When triclinic Ti-Ni compound Ti13Ni2 in P-1, #2 is calculated with HSE, the theoretical bandgap is 0.00 eV.
When monoclinic Pt-Pd-Au compound Pt3Pd4Au in C2/m, #12 is calculated with r²SCAN, the unit-cell edge length a is 8.825 angstrom, the unit cell dimension b is 3.935 angstrom and the c lattice constant is 7.903 angstrom.
When orthorhombic Ca2GeS4 in Fddd, #70 is calculated with LDA, the theoretical bandgap is 1.94 eV.
We ran LDA on the Ge_Ga defect in tetragonal nickel gallium oxide Ni2GaO4 in I4_1/amd, #141 (1 in every 4 substituted) (remark: doubtful: it includes the strain energy of another functional's geometry) and found that its substitution energy is 0.40 eV.
When Ga substituting for In (site 3 of 5) in Au4In5Sn3 in Cm (1 in 15) is calculated with GGA-PBEsol, the substitution energy is 0.11 eV.
When monoclinic Tl2WCl4Br2 (110) in C2/m, #12 (11.4 Å thick film) is calculated with HSE (remark: doubtful: it includes the strain energy of another functional's geometry), the surface energy σ is 0.01 J/m^2.
When orthorhombic Ta-Ru-Cu compound Ta5Ru6Cu (001) in Immm, #71 (13.1 Å thick film) is calculated with HSE (remark: doubtful), the average DOS within approximately ±0.2 eV of the Fermi level is 0.488 states/eV per atom.
We ran HSE on the Eu_Y defect in monoclinic barium yttrium fluoride BaYF5 in C2/c, #15 (1 in every 4 substituted) and found that its theoretical occupied-unoccupied gap is 5.378 eV, its net magnetic moment of the simulation cell (spin only) is 6 μ_B and its maximum site-projected spin moment is 5.879 μ_B.
When hexagonal titanium bismuth selenide TiBiSe2 in P-6m2, #187 is calculated with SevenNet-l3i5 (machine-learned potential) (remark: without LO-TO splitting), the highest optical phonon frequency at Γ is 309 cm⁻¹.
When PtAuAg2 in P-6m2 is calculated with MACE-MPA-0 (machine-learned potential), the VRH shear modulus G is 38.29 GPa, the isotropic Young's modulus in the Voigt–Reuss–Hill (VRH) scheme is 104.7 GPa, the C11 is 202.3 GPa, the C12 is 113.5 GPa, the C13 is 87.25 GPa and the C33 is 201.0 GPa.
When the neutral v_Si defect (next to 2 Ge and 2 Sn) in triclinic Sn2SiGe3 in P1, #1 (pure-element reservoirs, 24-atom supercell) is calculated with PET-OMat-S (machine-learned potential), the formation energy E_f is 1.37 eV.
When Cu14ZnIn in P4/mmm is calculated with HSE, the average DOS within approximately ±0.4 eV of the Fermi level is 0.223 states/eV per atom.
We ran r2SCAN+rVV10 on the Zn_Al defect in cubic Ni-Al compound Ni7Al in Fm-3m, #225 (1 in every 4 substituted) and found that its average DOS within approximately ±0.4 eV of the Fermi level is 0.973 states/eV per atom, its spin polarization P close to the Fermi level is -61.44 %, its net magnetic moment of the simulation cell (spin only) is 15.65 μ_B and its maximum site-projected spin moment is 0.802 μ_B.
When triclinic ordered PtS1.5Te0.5 in P1, #1 is calculated with BEEF-vdW, the theoretical bandgap is 0.00 eV.
When tetragonal europium carbide EuC2 (100) in I4/mmm, #139 (9.5 Å thick film) is calculated with HISS, the work function Φ is 3.42 eV.
We ran rev-vdW-DF2 on tetragonal Ba-Pt-Ga compound BaPtGa (100) in P4/nmm, #129 (6.9 Å thick film) and found that its work function Φ is 3.04 eV.